Simulation summary

HSE06 ΔSCF on r2SCAN geometries predicts that a Ga atom (neighbours O at 1.79, 1.85 and 1.86 Å; H at 1.61 Å; nearest metal Zn at 2.97 Å; 1.61 Å from the defect) at an O vacancy holding one H (charge +1; as H on metal; the missing O was bonded to 2 Ga and 1 Zn; nearest metals Ga at 1.8 Å, Zn at 2.0 Å, Ga at 2.8 Å, In at 2.9 Å and In at 3.4 Å) in amorphous InGaZnO4 (remark: not checked against measurements; a learned potential made the glass; includes a lasting rearrangement of the glass; without the cell's charged background, about 0.2 eV higher per unit of positive charge) has a Ga 2p core-level binding energy shift relative to the Ga average in the defect-free film of -0.12 eV.